Simulation summary

HfO2 [P4_2/nmc], +0.5% uniaxial strain along [001]
functional: HSE06@PBE
calculated min. direct gap: 6.553 eV
observed: unstrained HfO2 (phase not stated): smallest direct gap 5.9 eV